Relaxed structures from a DFT study of the aqueous equilibrium [Cr(SO4)(H2O)5]⁺ ⇌ [Cr(SO4)(OH)(H2O)4] + H⁺; ligand, in any protonation state: sulfate

They can include metastable forms and fragments. Learned potentials proposed many of the starting structures.

A dissolved species (1 Cr, 9 H, 9 O and 1 S atoms, quartet), relaxed in B3LYP-D4 in a continuum of water:
20
pbc="F F F"
Cr -0.561 -0.033 -0.139
O 0.923 -1.312 -0.077
S 2.426 -1 0.041
O 3.144 -2.266 -0.001
O 2.772 -0.116 -1.1
O 2.62 -0.284 1.324
O -1.503 -0.958 -1.46
O 0.47 1.097 -1.473
O 0.325 1.034 1.406
O -1.522 -1.093 1.328
O -2.046 1.384 -0.157
H -0.976 -1.65 -1.888
H 0.117 1.043 -2.377
H 1.415 0.762 -1.509
H 1.248 0.683 1.557
H 0.408 1.992 1.272
H -2.379 -1.474 1.07
H -1.668 -0.631 2.172
H -2.823 1.152 -0.695
H -2.391 1.671 0.707

A dissolved species (1 Cr, 7 H, 8 O and 1 S atoms, quartet), relaxed in B3LYP-D4 in a continuum of water:
17
pbc="F F F"
Cr 0.156 0.199 -0.161
O 0.079 0.824 1.733
S -0.672 -0.397 2.3
O -0.8 -1.202 1.006
O -1.977 -0.002 2.802
O 0.147 -1.094 3.276
O 1.072 1.682 -0.835
O 1.907 -0.787 0.177
O -0.015 -0.813 -1.929
O -1.645 1.035 -0.627
H 1.869 -1.759 0.203
H 1.143 1.701 -1.802
H -0.556 -0.391 -2.619
H -1.715 1.998 -0.516
H 0.81 -1.094 -2.361
H -2.446 0.651 -0.231
H 2.642 -0.551 -0.414

A dissolved species (1 Cr, 9 H, 9 O and 1 S atoms, quartet), relaxed in B3LYP-D4 in a continuum of water:
20
pbc="F F F"
Cr -0.476 -0.039 -0.331
O 0.038 1.027 1.232
S 1.24 0.803 2.166
O 1.121 -0.578 2.695
O 1.174 1.807 3.218
O 2.461 0.931 1.336
O -2.306 0.035 0.034
O -0.598 1.678 -1.442
O -0.188 -1.741 0.738
O -0.918 -1.196 -1.969
O 1.516 -0.109 -0.913
H -2.502 0.377 0.92
H -1.485 1.887 -1.781
H 0.012 1.755 -2.196
H 0.297 -1.502 1.583
H -1.017 -2.176 1.002
H -0.456 -0.987 -2.8
H -1.865 -1.245 -2.19
H 2.084 0.26 -0.179
H 1.87 -0.989 -1.122

A dissolved species (1 Cr, 9 H, 9 O and 1 S atoms, quartet), relaxed in B3LYP-D4 in a continuum of water:
20
pbc="F F F"
Cr 0.07 0.685 0.025
O -0.623 -0.951 -0.906
S -0.138 -2.39 -0.709
O -0.938 -3.266 -1.554
O -0.3 -2.704 0.735
O 1.3 -2.414 -1.077
O 0.169 -0.34 1.763
O -1.881 1.183 0.358
O 1.946 0.058 -0.421
O 0.011 1.64 -1.782
O 0.647 2.287 0.805
H -2.498 0.436 0.448
H 1.927 -0.909 -0.684
H 0.981 2.189 1.71
H -0.641 1.303 -2.42
H -0.43 -0.034 2.465
H -2.046 1.773 1.113
H -0.044 -1.306 1.585
H 2.603 0.155 0.288
H -0.117 2.604 -1.743

A dissolved species with 12 outer waters (1 Cr, 33 H, 21 O and 1 S atoms, quartet), relaxed in B3LYP-D4 in a continuum of water:
56
pbc="F F F"
Cr -0.4 -0.155 -0.228
O 1.052 -1.446 -0.544
S 2.536 -1.137 -0.725
O 3.19 -2.383 -1.13
O 2.658 -0.084 -1.751
O 3.05 -0.65 0.582
O -1.638 -1.239 -1.211
O 0.159 0.902 -1.86
O 0.843 0.999 0.888
O -0.887 -1.141 1.496
O -1.825 1.254 0.139
H -1.243 -1.643 -2.013
H -0.352 0.697 -2.711
H 1.116 0.701 -2.026
H 1.744 0.626 0.99
H 0.947 1.991 0.715
H -1.445 -1.95 1.311
H -1.415 -0.553 2.101
H -2.603 1.178 -0.468
H -2.134 1.266 1.074
O 1.088 3.569 0.607
H 0.629 3.801 1.449
H 0.473 3.78 -0.133
O -1.243 0.38 -4.002
H -2.128 0.468 -3.599
H -1.068 -0.59 -4.022
O -2.331 -3.129 0.494
H -2.197 -2.499 -0.274
H -3.275 -3.089 0.706
O 0.378 1.178 4.072
H 0.442 1.109 5.036
H 0.867 0.395 3.715
O 0.038 3.811 3.139
H 0.195 2.892 3.451
H -0.923 3.924 3.183
O -2.051 0.844 2.848
H -1.251 1.043 3.398
H -2.794 0.751 3.462
O -0.599 -2.276 -3.628
H 0.339 -2.598 -3.595
H -1.103 -2.986 -4.053
O 1.482 -1.179 3.039
H 0.666 -1.324 2.516
H 2.169 -1.079 2.353
O -3.386 0.564 -1.975
H -4.316 0.295 -1.958
H -2.85 -0.252 -1.741
O 1.995 -3.164 -3.549
H 2.452 -2.968 -2.701
H 2.033 -4.129 -3.638
O -0.423 3.674 -1.704
H -1.38 3.742 -1.564
H -0.254 2.711 -1.788
O 5.119 -2.006 1.878
H 4.401 -1.523 1.414
H 5.451 -1.376 2.534
